Computed values

Crystal & Case & Theory & Remark & Ir 4f7/2 core-level binding energy relative to E_F (calibrated against one experimental peak) [eV] & E_B(Ir 4f7/2) − E_B(substrate Ir 4f7/2) [eV] \\
\hline
clean (111) surface of iridium & surface Ir atom (bonded to 9 Ir, and to Br and Ti of the adsorbate; 0.1 Å above the adsorbate-free surface's top heavy atom; one of 3 alike) beside intact adsorbed TiBr4, surface coverage 0.98 nm⁻² & PBEsol ΔSCF on r²SCAN+rVV10 geometries & its lab check passed, but had no case like this & 60.57 & -0.24 \\